When the initial uptake of bis(cyclopentadienyl)dihydridomolybdenum after the inhibitor aniline (100 Pa; a layer with a one-molecule gap in each cell wherever it stays) on clean Mo(110) compared with amorphous SiO₂ with an OH density of 4.1 nm⁻² (under 10 Pa of precursor) is calculated with transition-state theory on optB88-vdW//r2SCAN+rVV10 (no better than guessing on published processes) (remark: r2SCAN+rVV10 missed its lab check on sticking probabilities; first steps on ideal surfaces, not a film's selectivity; one patch of a glass that a learned potential made; the limits are for a further step that takes 1 s or no time; the slab has a lower form; this approach missed its lab check on selectivity; uptake on Mo(110) may be too high; uptake on SiO2 may be too high), the lower bound on the orders of magnitude by which uptake is faster on Mo(110) than on SiO₂ at 150 °C is 0.0, the lower bound on the orders of magnitude by which uptake is faster on Mo(110) than on SiO₂ at 250 °C is 1.1, the upper limit of the common logarithm of the uptake rate on Mo(110) divided by that on SiO₂, 150 °C is 2.9 and the upper limit of the common logarithm of the uptake rate on Mo(110) divided by that on SiO₂, 250 °C is 3.2.